We ran RPBE//r2SCAN+rVV10 on the reaction O-SiMe2(NMe2)* + H2O + H2O → O-SiMe2(OH)* + HNMe2 + H2O (co-reactant's ligand exchange; following O-H* + SiMe2(NMe2)2 → O-SiMe2(NMe2)* + HNMe2; the grafted Si is bonded to one O of the surface) on α-cristobalite SiO₂(101) surface with a single-silanol density of 4.9 nm⁻² (1.63 nm² supercell) (remark: not checked against measurements) and found that its coadsorption energy of the two molecules prior to reaction (negative when bound) is -0.24 eV, its E_rxn (separated products vs. separated reactants) is -0.65 eV, its energy of the separated products relative to the separated reactants, at the best site found is -0.76 eV, its energy of the adsorbed products relative to the separated reactants, before desorption is -0.92 eV and its energy required to desorb both gaseous products is 0.27 eV.
When the etch step *Al + *OH + HF(g) + NH3(g) → *Al-F + H2O(g) + NH3(g) (HF turning OH into H2O, with NH3 as the proton's relay) on a-Al₂O₃ with 7.2 OH/nm² (1.11 nm² supercell) is calculated with rev-vdW-DF2//r2SCAN+rVV10 (remark: not checked against measurements; one patch of a glass that a learned potential made; the surface is metastable, as it has a lower form), the coadsorption energy of the two molecules before reaction (negative = bound) is -1.60 eV, the reaction energy at infinite separation of both reactants and products is -0.63 eV, the ΔE from separated reactants to adsorbed products, prior to desorption is -1.67 eV and the E_des of both gaseous products is 1.04 eV.
When the etch step *HfCl2 + *O + HF(g) + HF(g) → *HfCl2-F + *O-H + HF(g) (HF splitting its H-F bond over HfCl2 and O, with a second HF as the proton's relay) on chlorinated monoclinic HfO₂(-111), with 2.3 terminal Cl and 6.9 bridging Cl per nm² (at a site where one Hf atom starts bonded to O at 1.98, O at 2.03, O at 2.06, O at 2.17, O at 2.31, Cl at 2.42, Cl at 2.73 Å, 1.31 nm² cell) is calculated with rev-vdW-DF2//r2SCAN+rVV10 (remark: not checked against measurements; includes the strain of a crowded layer), the coadsorption energy of the two molecules before reaction (negative = bound) is -0.68 eV, the reaction energy at infinite separation of both reactants and products is 0.73 eV, the E_rxn at the best site found, isolated reactants to isolated products is -0.99 eV and the ΔE from separated reactants to adsorbed products, prior to desorption is 0.12 eV.
When the etch step (*N)2(*NH)Si(OH) + HF(g) + H2O(g) → (*N)2SiF(OH)···*NH2 + H2O(g) (HF adding across the Si-N back bond (to *NH), with H2O as the proton's relay) on β-Si3N4(0001) with 6.0 NH2 and 6.0 NH per nm² (1.50 nm² cell) is calculated with r2SCAN+rVV10 (remark: not checked against measurements), the coadsorption energy E_coads of both reactant molecules (negative = bound) is -1.33 eV, the energy of reaction for infinitely separated reactants and products is 0.60 eV, the ΔE_r for the most favorable site identified (isolated reactants → isolated products) is 0.33 eV and the reaction energy before product desorption (relative to isolated reactants) is -0.14 eV.
When the etch step (*Ge)(*GeH)(*Si)Si(OH) + HF(g) + HF(g) → (*Ge)(*Si)SiF(OH) + *GeH2 + HF(g) (HF breaking the Si-Ge dimer bond, with a second HF as the proton's relay) on Si0.5Ge0.5(100), with OH on each dimer's Si and H on its Ge, on alternate sides of the row (at the Si that starts bonded to O at 1.66, Si at 2.36, Ge at 2.40 and Ge at 2.46 Å, whose 2.46 Å bond breaks, 1.22 nm² cell) is calculated with HSE06-D3(BJ)//r2SCAN+rVV10 (remark: not checked against measurements; one random arrangement of the alloy), the coadsorption energy E_coads of both reactant molecules (negative = bound) is -1.14 eV, the energy of reaction for infinitely separated reactants and products is -1.28 eV, the ΔE_r for the most favorable site identified (isolated reactants → isolated products) is -1.37 eV, the reaction energy before product desorption (relative to isolated reactants) is -1.73 eV and the desorption energy E_des of the volatile product is 0.45 eV.
When the etch step (*Si)(*SiH)2SiH + HF(g) + H2O(g) → (*SiH)2SiHF + *SiH + H2O(g) (HF breaking the Si-Si back bond, with H2O as the proton's relay) on Si(110) surface with each topmost Si atom bonded to one H atom (cell area 1.25 nm²) is calculated with HSE06-D3(BJ)//r2SCAN+rVV10 with a ωB97M-V cluster correction (remark: not checked against measurements), the coadsorption energy E_coads of both reactant molecules (negative = bound) is -0.65 eV, the energy of reaction for infinitely separated reactants and products is -0.64 eV, the reaction energy before product desorption (relative to isolated reactants) is -0.84 eV and the desorption energy E_des of the volatile product is 0.20 eV.
We ran rev-vdW-DF2//r2SCAN+rVV10 on the etch step *ZrF5 + *O + HF(g) + HF(g) → *ZrF5-F + *O-H + HF(g) (HF splitting its H-F bond over ZrF5 and O, with a second HF as the proton's relay) on fluorinated monoclinic ZrO2(-111), with 18.0 F per nm² (cell area 1.33 nm²) (remark: not checked against measurements; the surface is metastable, as it has a lower form) and found that its coadsorption energy E_coads of both reactant molecules (negative = bound) is -1.25 eV.
When the etch step *Ti + *OH + HF(g) + H2O(g) → *Ti-F + H2O(g) + H2O(g) (HF turning OH into H2O, with H2O as the proton's relay) on hydroxylated TiO₂(001) (anatase), 4.7 terminal OH nm⁻² (1.28 nm² supercell) is calculated with rev-vdW-DF2//r2SCAN+rVV10 (remark: not checked against measurements), the coadsorption energy of the two molecules before reaction (negative = bound) is -1.46 eV.